DFT results

DFT-PBEsol gives Hf2SnSiO8 in Immm (remark: doubtful: it includes the strain energy of another functional's geometry) a total-energy difference E − E(ordered Cmm2) of -7.015 meV atom⁻¹.
DFT-r2SCAN gives ZrGe2SiO8 in Imm2 a total-energy difference E − E(ordered Cmm2) of -4.699 meV atom⁻¹.